Computed values

ordered BaTe$_{0.5}$S$_{0.5}$ (space group R-3m, rhombohedral) | r2SCAN+rVV10 | E$_{form}$ -2.25 eV atom⁻¹
Ba2 Ge1 Zn3 (space group Fmmm, orthorhombic) | r2SCAN | E$_{form}$ -0.38 eV atom⁻¹
Cs5AuBi2 (space group R-3m) | r2SCAN+rVV10 | E$_{form}$ -0.56 eV atom⁻¹
Al1 Rh2 Y2 Zn1 (space group Ibam, orthorhombic) | r2SCAN | E$_{form}$ -0.78 eV atom⁻¹
Ba1 Na1 O4 V1 (space group Cmcm, orthorhombic) | r2SCAN | E$_{form}$ -2.76 eV atom⁻¹
Sb1 Sc2 Sn1 (space group Cmcm, orthorhombic) | r2SCAN | E$_{form}$ -0.89 eV atom⁻¹
CuTaSe3 (space group Pnma) | r2SCAN | E$_{form}$ -0.72 eV atom⁻¹
RuIr (space group P-6m2) | r2SCAN | E$_{form}$ -0.03 eV atom⁻¹